O_i near the SiO2/4H-SiC(11-20) interface, 1.1 Å into the 4H-SiC from interface 2, bonded to 2 Si at charge 0, bonded to 2 Si at charge -2 by TASK (remark: one site in one model; shallow levels aren't counted; its rebonding leaves an atom further out short of a bond; the defect moves or rebonds away from this site; its depth differs with its charge) → equilibrium defect charge at EF − EV = 0, referenced to the 4H-SiC valence band 0.00 e, equilibrium defect charge with EF aligned to the bottom of the conduction band of 4H-SiC -2 e